First-principles data

According to LAK on r²SCAN geometries, a Ga atom (bonded to 5 O; 3.43 Å from the defect) at interstitial H (charge -1; as H on metal; nearest metals Ga at 1.6 Å, Ga at 1.8 Å, Ga at 2.8 Å, Ga at 2.9 Å and Ga at 3.0 Å) in glassy Ga2O3 (remark: such values missed their lab check; a learned potential made the glass; usually not the lowest form at this charge) has a C_Q (e²qQ/h) of ⁷¹Ga of -15.5 MHz.
According to r²SCAN, a Ga atom (bonded to 4 O and 1 H; to 5 O without the defect; 1.79 Å from the defect) at an O vacancy holding two H (charge +2; as one H on metal and a hydroxyl; the missing O was bonded to 3 Ga; nearest metals Ga at 1.9 Å, Ga at 2.0 Å, Ga at 2.1 Å, Zn at 3.0 Å and Ga at 3.1 Å) in Ga-Zn-O in the amorphous phase (Ga:Zn at. ratio 5:1) (remark: such values missed their lab check; a learned potential made the glass; the sign means little, as η is near 1) has a C_Q (e²qQ/h) of ⁷¹Ga of -32.3 MHz and a η (EFG) of 0.95.
At the r²SCAN level, a Ga atom (bonded to 4 O; 3.33 Å from the defect) at an O vacancy holding two H (charge 0; as two H on metals; the missing O was bonded to 3 Ga; nearest metals Ga at 1.8 Å, Ga at 2.1 Å, Ga at 2.2 Å, Zn at 3.4 Å and Ga at 3.5 Å) in Ga-Zn-O in the amorphous phase (Ga:Zn at. ratio 2:1) (remark: such values missed their lab check; a learned potential made the glass) shows a C_Q (e²qQ/h) of ⁷¹Ga of 17.4 MHz and a η (EFG) of 0.54.
According to LAK on r²SCAN geometries, a Ga atom (with a share of the trapped electrons; neighbours O at 1.86, 1.91 and 1.96 Å; nearest metal Ga at 2.42 Å; 1.7 Å from the defect) at an O vacancy (charge 0; the missing O was bonded to 3 Ga; nearest metals Ga at 1.7 Å, Ga at 2.2 Å, Ga at 2.2 Å, Ga at 3.4 Å and Ga at 3.5 Å) in In-Ga-O in the amorphous phase (In:Ga at. ratio 1:5) (remark: such values missed their lab check; a learned potential made the glass; includes a lasting rearrangement of the glass; the sign means little, as η is near 1) has a C_Q (e²qQ/h) of ⁷¹Ga of -19.2 MHz and a η (EFG) of 0.92.
According to r²SCAN, a Ga atom (bonded to 6 O; 3.79 Å from the defect) at an O vacancy (charge +2; the missing O was bonded to 3 In and 1 Ga; nearest metals In at 2.4 Å, In at 2.5 Å, In at 2.5 Å, Ga at 2.5 Å and Ga at 3.2 Å) in amorphous In-Ga-Zn-O (In:Ga:Zn = 1:4:1) (remark: such values missed their lab check; a learned potential made the glass; includes a lasting rearrangement of the glass) has a C_Q (e²qQ/h) of ⁷¹Ga of -6.5 MHz and a η (EFG) of 0.57.
At the LAK on r²SCAN geometries level, a Ga atom (bonded to 5 O; 2.98 Å from the defect) at interstitial H (charge +1; as a hydroxyl; nearest metals Ga at 2.4 Å, Ga at 2.5 Å, In at 2.5 Å, Ga at 2.6 Å and In at 2.8 Å) in In-Ga-O in the amorphous phase (In:Ga at. ratio 1:2) (remark: such values missed their lab check; a learned potential made the glass) shows a C_Q (e²qQ/h) of ⁷¹Ga of 25.6 MHz.
At the HSE06 on r²SCAN geometries level, a Ga atom (bonded to 4 O; 3.14 Å from the defect) at interstitial H (charge -1; as H on metal; nearest metals Ga at 1.5 Å, Zn at 2.1 Å, Ga at 2.7 Å, Zn at 2.9 Å and Ga at 3.1 Å) in Ga-Zn-O in the amorphous phase (Ga:Zn at. ratio 1:1) (remark: such values missed their lab check; a learned potential made the glass; usually not the lowest form at this charge; includes a lasting rearrangement of the glass) shows a C_Q (e²qQ/h) of ⁷¹Ga of -11.8 MHz.
At the r²SCAN level, a Ga atom (bonded to 4 O; 3.91 Å from the defect) at an O vacancy with one H 2.2 Å away (charge -1; as H on metal; the missing O was bonded to 1 Ga and 2 Zn; the metals nearest to the vacant site are Zn at 1.6 Å, Ga at 1.7 Å, Zn at 1.7 Å, Zn at 2.7 Å and Zn at 3.3 Å) in glassy InGaZnO4 (remark: such values missed their lab check; a learned potential made the glass; it may ionize in a larger cell; metals trap two of the electrons, and in HSE06 such forms are almost never as stable as charge +1) shows a C_Q (e²qQ/h) of ⁷¹Ga of -21.3 MHz and a η (EFG) of 0.14.